Simulation summary

| formula | space group | system | functional | result | measured |
|---|---|---|---|---|---|
| rock-salt RbBr | Fm-3m | +2% biaxial strain in the (001) plane | PBEsol | hole conductivity effective mass (directional harmonic mean) 1.404 m₀; E(ε) − E(0) 3.153 meV per atom; average in-plane stress (σxx + σyy)/2 (tensile > 0) 0.627 GPa | - |
| Ga2YN3 | Cm | - | PBEsol | min. Ga–1NN distance 1.898 Å; first-shell Ga bond distance (max.) 2.080 Å | - |
| titanium dioxide | Fd-3m | - | RPBE | GH 16.83 GPa; modulus of elasticity (Hill average) 47.45 GPa | TiO2 (rutile, P42/mnm): Young's modulus 293 GPa; TiO2 (tetragonal): shear modulus 113 GPa (293 K, polycrystal average from single-crystal data) |
| GeHfO3 | Pm-3m | - | PBE | formation energy -2.09 eV per atom | - |